DFT results

At the r²SCAN level, substitutional aluminum on an ruthenium site in a-Ru70Ta30 (mean value over the sites sampled) (remark: not checked against measurements; a learned potential made the glass) shows a substitutional defect formation energy (bulk Al and bulk Ru reservoirs) of -0.85 eV.

At the r²SCAN level, N in the Σ11 (113) symmetric grain boundary with a [1-10] tilt axis in bcc Mo (interstitial, 3.04 solute atoms/nm²) shows a smallest distance between an nitrogen atom and any molybdenum atom of 2.09 Å, a Bader charge q_B of the N impurity of -1.53 e and a normal expansion relative to the clean grain boundary of 0.04 Å.

According to r²SCAN, an In atom (with a share of the trapped electrons; neighbours O at 2.05, 2.18, 2.25, 2.29 and 2.35 Å; nearest metal In at 2.99 Å; 1.94 Å from the defect) at an O vacancy (charge 0; the missing O was bonded to 3 In and 1 Zn; nearest metals In at 1.9 Å, In at 2.2 Å, Zn at 2.3 Å, In at 2.3 Å and Zn at 3.2 Å) in In-Ga-Zn oxide (amorphous, 4:2:3 metal atomic ratio) (remark: such values missed their lab check, which had only other elements; a learned potential made the glass; it may ionize in a larger cell) has a quadrupole coupling constant C_Q of ¹¹⁵In of -221 MHz and an asymmetry parameter η of the electric field gradient tensor of 0.65.

According to PBE0-D3(BJ), the gas-phase reaction Hf(NMe2)3(OEt) → Hf(NMe2)3(OH) + C2H4 (remark: not checked against measurements) has an enthalpy change of the reaction at 298 K of 76.4 kJ/mol and an entropy of reaction, ΔS_rxn (T = 298 K, P = 1 bar) of 161 J/(mol K).

According to r²SCAN, a Zn atom (bonded to 4 O; 2.56 Å from the defect) at interstitial H (charge -1; as a hydroxyl; nearest metals Zn at 2.5 Å, Zn at 2.6 Å, In at 2.7 Å, Ga at 3.0 Å and Zn at 3.0 Å) in In-Ga-Zn oxide (amorphous, 1:3:6 metal atomic ratio) (remark: not checked against measurements; a learned potential made the glass; it may ionize in a larger cell; metals trap two of the electrons, and in HSE06 such forms are almost never as stable as charge +1; includes a lasting rearrangement of the glass; without the cell's charged background, about 0.2 eV higher per unit of positive charge; with the core hole its sign may differ) has an initial-state Zn 1s core-level shift (CLS) from the mean Zn binding energy in the defect-free film of -0.18 eV and a ΔE_B(Zn 1s, initial state) with respect to the same site in the defect-free cell of -0.09 eV.

At the r²SCAN+rVV10 level, the reaction O-H* + RuCp2 → O-Ru(C5H5)* + CpH (RuCp2 = bis(cyclopentadienyl)ruthenium) at a full inhibitor layer of butylphosphonic acid (bound by BuPO3H2 + OH* → PC4H10O3* + H2O; 3.4 per nm²) on OH-terminated amorphous SiO2 (4.1 OH nm⁻²) (surface cell area 1.45 nm²) (remark: not checked against measurements; a structure isn't fully relaxed; from a constrained structure, not a true saddle; one patch of a glass that a learned potential made; the slab has a lower form) shows a ΔE‡ relative to the separated reactants of 6.10 eV, an E_a from the adsorbed state of 6.91 eV and an E_TS(inhibited) − E_TS(uninhibited), each at its best site of 5.52 eV.

According to HSE06 on r²SCAN+rVV10 geometries, zinc blende AlN with In on 50% of the cation sites (stress-free, one quasi-random Al24In24N48 cell) (remark: not checked against measurements) has a VBM relative to wurtzite, aligned at the anions of 0.00 eV and a CBM relative to wurtzite CBM (aligned at the anions) of -0.17 eV.

At the DFT-LDA level, CaTiO3 (perovskite, 8 f.u. cell, 1 Si in place of Ti) (zero-stress P-1 structure, a_pc ≤ b_pc ≤ c_pc, single domain, fixed strain, T = 0 K) (remark: the same calculation in r2SCAN+rVV10 missed its lab check; r2SCAN+rVV10 overestimates undoped CaTiO3's permittivity) shows a large-signal permittivity along c over ±1 MV/cm of 99.1, an electric-field-induced polarisation in the c direction at 1 MV/cm of 8.69 μC cm⁻² and a W_st (1 MV/cm, E ∥ c) of 4.00 J/cm³.

According to LAK on r²SCAN geometries, a Ga atom (bonded to 4 O; 3.65 Å from the defect) at an O vacancy (charge +2; the missing O was bonded to 2 In and 1 Zn; nearest metals Zn at 2.0 Å, In at 2.1 Å, In at 2.3 Å, Zn at 2.7 Å and Zn at 3.1 Å) in amorphous InGaZnO4 (a-InGaZnO4) (remark: such values missed their lab check; a learned potential made the glass) has a C_Q (e²qQ/h) of ⁷¹Ga of -17.0 MHz.

According to rev-vdW-DF2//r²SCAN+rVV10, the reaction [C5H7O2]* + Mo(cht)(CO)3 → [C5H7O2]Mo(cht)(CO)2* + CO (Mo(cht)(CO)3 = tricarbonyl(cycloheptatriene)molybdenum) at a full inhibitor layer of acetylacetone (enol) (bound by Hacac → C5H7O2* + ½ H2; 2.7 per nm²) on bare W(110) slab (surface cell area 1.48 nm²) (remark: not checked against measurements) has a ΔE, separated reactants → separated products of 2.24 eV.

According to transition-state theory on rev-vdW-DF2//r²SCAN+rVV10, the reaction OH* + aniline → NHPh* + H2O on TiN(111) terminated by a full O overlayer where the next N plane would sit, with one H per three O (0.93 nm² supercell, gas pressure 10 Pa) (remark: this method missed its lab check on sticking probabilities) has a log10 of net reaction events per site per second at 150 °C, disregarding competing reactions of -31.3, a log10 of net reaction events per site per second at 250 °C, disregarding competing reactions of -25.5, a log10 of net reaction events per site per second at 350 °C, disregarding competing reactions of -21.6 and a log10 of net reaction events per site per second at 450 °C, disregarding competing reactions of -18.7.

According to LC-ωPBE-D3(BJ)/SMD//B3LYP-D4, the reaction H2O2 + Ti(OH)3(OTi(OH)3) → Ti(OH)3(OOH) + Ti(OH)4 in aqueous solution (in pure water, 1 M undissociated molecules, continuum solvation only) (remark: checked against only a few measurements) has a change in Gibbs energy on reaction at 25 °C of 14.7 kJ/mol.

At the rev-vdW-DF2 level, CN* → C* + N* on the Si-terminated (10-12) surface of NbSi2 (remark: this method missed its lab check; the surface itself rearranges; a much lower path may exist) shows an activation barrier relative to the adsorbed reactant of 1.47 eV.

At the HSE06 on r²SCAN geometries level, an O atom (bonded to 1 In, 1 Ga and 1 Zn; 3.06 Å from the defect) at an O vacancy (charge 0; the missing O was bonded to 2 In and 2 Zn; nearest metals Zn at 1.7 Å, In at 1.8 Å, In at 2.0 Å, Zn at 2.4 Å and Zn at 3.1 Å) in amorphous In-Ga-Zn oxide (In:Ga:Zn = 5:1:6) (remark: such values missed their lab check; a learned potential made the glass; the sign means little, as η is near 1) shows a C_Q (e²qQ/h) of ¹⁷O of -3.76 MHz.

At the ωB97M-V/SMD//B3LYP-D4 level, the reaction of HCl with Al(OH)2(H2O)–NHAl(OH)2(H2O) (model compound for AlN) that cleaves the Al–N linkage in aqueous solution (route starting with metal binding of the new group, in 1 M pre-associated etchant with 3 extra explicit solvent waters) (remark: this method missed its lab check; the metal has fewer neighbors than in many solids, so may react far more easily than its film; the metal may hold too few waters; ωB97M-V's barriers on metals are below measured ones; forms with a further bridge, which can be much lower, were left out) shows a maximum Gibbs energy rise from the reactants or any minimum to a later transition state at 25 °C of 54.0 kJ/mol and a lg(k/s⁻¹) per bond from Eyring theory at 25 °C and c(preassociated etchant) = 1 mol/L of 3.3.

At the DD-PBE0 on HSE06 geometries level, a Sn–vacancy defect pair (Sn(Ga)–V(Ga)) in GaN (charge -1, spin 1/2, about C1 symmetry, nucleus: Sn with 4 N at 1.96 to 2.11 Å, part of the defect, 4.63 Å from the atom with the most spin) shows a spin density integrated over the atom's Voronoi cell of 0.000 electrons.